Simulation summary

Within r²SCAN+rVV10, the etch step (*O)3SiF + SF4(g) → (*O)2SiF2 + *OSF3 (SF4 breaking the Si-O back bond) on α-cristobalite SiO2(101) with 4.9 single silanols per nm² (1.63 nm² cell) (remark: charges from the smooth valence density) is found to have an AIM atomic charge of the reacting Si at the TS geometry of 3.26 e, an AIM atomic charge of the reacting O at the TS geometry of -1.38 e, an AIM atomic charge of the reacting S at the TS geometry of 2.53 e and an AIM atomic charge of the reacting F at the TS geometry of -0.83 e.
Within r²SCAN+rVV10, the reaction N-SiH(NMe2)2* + NH3 → N-SiH(NH2)(NMe2)* + HNMe2 (co-reactant's ligand exchange; following N-H* + SiH(NMe2)3 → N-SiH(NMe2)2* + HNMe2; the grafted Si is bonded to one NH of the surface) on β-Si3N4(0001) surface with 6.0 NH2/nm² and 6.0 NH/nm² (1.50 nm² cell) is found to have a q_B(reacting Si, TS) of 3.12 e and a q_B(reacting H, TS) of 0.50 e.